Calculated properties

non-crystalline InGaZnO4 formed by cooling at 3 kelvin per picosecond, O atom (bonded to 1 In and 2 Ga at 1.81 to 2.15 Å), pristine, quenched model 5 by DFT-r2SCAN (remark: such values missed their lab check; a learned potential made the glass) -> C_Q(¹⁷O) 5.17 MHz, asymmetry parameter of the nuclear quadrupole interaction 0.48